First-principles data

* Ta2VCrCo2 [C2/m]: r2SCAN meta-GGA density of states within about 0.2 eV of the Fermi level 1.268 states/eV per atom
* HfZrTiSe6 [P3m1, #156], on the lattice of HfZrTiS6: HSE06+D3(BJ) density of states within about 0.2 eV of the Fermi level 0.093 states/eV per atom
* YSc2InN [P4/mmm]: WC density of states within about 0.2 eV of the Fermi level 0.459 states/eV per atom
* W8NbMo [P-1, #2], -3% biaxial strain in the (001) plane: r2SCAN+SOC density of states within about 0.2 eV of the Fermi level 0.398 states/eV per atom
* Sc2PN [R-3m, #166]: DFT (PBEsol) density of states within about 0.2 eV of the Fermi level 0.204 states/eV per atom, mean Fermi velocity 5.967 10⁵ m/s, Drude plasma energy (mean over directions) 3.693 eV, Drude plasma energy (in the basal plane) 4.100 eV, Drude plasma energy (along c) 2.700 eV, resistivity times mean free path, ρλ (mean over directions) 23.04 10⁻¹⁶ Ω m²
* WAg2Cu [I4/mmm, #139], on the lattice of WRh2Cu: vdW-DF2 density of states within about 0.2 eV of the Fermi level 0.739 states/eV per atom, mean Fermi velocity 2.852 10⁵ m/s
* FeB [P-6m2]: r2SCAN meta-GGA density of states within about 0.2 eV of the Fermi level 0.405 states/eV per atom, mean Fermi velocity 3.928 10⁵ m/s
* Ba2SiAl [R3m], on the lattice of Ba2GaAl: HSE06 hybrid DFT density of states within about 0.2 eV of the Fermi level 0.655 states/eV per atom, mean Fermi velocity 3.728 10⁵ m/s
* In3BAsSb3 [R3m, #160]: HSE06 hybrid DFT density of states within about 0.2 eV of the Fermi level 0.043 states/eV per atom
* MoAlSi [Fdd2, #43], on the lattice of TaAlSi: HSE06 hybrid DFT density of states within about 0.2 eV of the Fermi level 0.469 states/eV per atom
* fcc Au, +3% biaxial strain in the (111) plane, other dimensions held: HSE06 hybrid DFT density of states within about 0.2 eV of the Fermi level 0.243 states/eV per atom, mean Fermi velocity 16.09 10⁵ m/s, energy relative to the unstrained cell 27.50 meV/atom, mean in-plane stress, positive in tension 7.417 GPa
* YZnSi [I41md], on the lattice of LaZnSi: DFT-LDA density of states within about 0.2 eV of the Fermi level 0.443 states/eV per atom
* TaVSiC3 [P3m1, #156]: r2SCAN meta-GGA density of states within about 0.2 eV of the Fermi level 0.456 states/eV per atom
* MgPt [P4/mmm, #123]: r2SCAN meta-GGA density of states within about 0.2 eV of the Fermi level 0.212 states/eV per atom
* Ni2Ga2Sn [P-3m1, #164]: r2SCAN meta-GGA density of states within about 0.2 eV of the Fermi level 0.252 states/eV per atom, Drude plasma energy (mean over directions) 5.192 eV, Drude plasma energy (in the basal plane) 5.569 eV, Drude plasma energy (along c) 4.341 eV, resistivity times mean free path, ρλ (mean over directions) 14.66 10⁻¹⁶ Ω m², resistivity times mean free path, ρλ (in the basal plane) 12.95 10⁻¹⁶ Ω m²
* Ti2Pt2NiCuAl2 [P-4m2, #115]: MS-B86bl density of states within about 0.2 eV of the Fermi level 0.603 states/eV per atom
* Heusler TiNi2Ga [Fm-3m]: HSEsol density of states within about 0.2 eV of the Fermi level 0.591 states/eV per atom, mean Fermi velocity 3.658 10⁵ m/s
* CoAgSn4 [P4/mmm, #123]: HSE06 hybrid DFT density of states within about 0.2 eV of the Fermi level 0.479 states/eV per atom
* HfCuIn [P63/mmc, #194]: r2SCAN+SOC density of states within about 0.2 eV of the Fermi level 0.707 states/eV per atom
* WC-type NbN, -3% uniaxial strain along [11-20], other dimensions held: DFT (PBEsol) density of states within about 0.2 eV of the Fermi level 0.110 states/eV per atom, energy relative to the unstrained cell 19.59 meV/atom, uniaxial stress, positive in tension -20.18 GPa
* Ir2InPb [P4/mmm], on the lattice of Ir2InGa: MS-PBEl density of states within about 0.2 eV of the Fermi level 0.296 states/eV per atom
* Cu2Si [R-3m, #166]: WC density of states within about 0.2 eV of the Fermi level 0.260 states/eV per atom
* AgNi2VS4 [P-42m, #111], +2.4% uniaxial strain along [110], other dimensions held: optB86b-vdW density of states within about 0.2 eV of the Fermi level 0.779 states/eV per atom, spin polarisation near the Fermi level -50.72 %, largest spin moment on one atom 0.543 μB
* HfZrAs2S2 [Imm2, #44]: DFT (PBEsol) density of states within about 0.2 eV of the Fermi level 0.169 states/eV per atom, shear modulus (Hill average) 74.73 GPa, Young's modulus (Hill average) 183.9 GPa, Poisson's ratio (Hill average) 0.230, longitudinal speed of sound in a polycrystal 5.420 km/s, transverse speed of sound in a polycrystal 3.209 km/s